DFT results

When an intermediate of the gas-phase ligand exchange TaH3Cp2 + AlH3 → TaH4Cp + AlH2Cp (singlet, with both the old and the new bonds) is calculated with ωB97X-D3(BJ), the Ta–C separation for the bond that undergoes scission in the reaction is 2.65 Å, the Mayer bond order of the Ta–C bond broken in the reaction is 0.27, the Al–H separation for the bond that undergoes scission in the reaction is 1.74 Å, the Mayer bond order of the Al–H bond broken in the reaction is 0.50, the distance between the Ta and H atoms that become bonded in the reaction is 1.89 Å and the Ta–H Mayer BO (bond made in the reaction) is 0.46.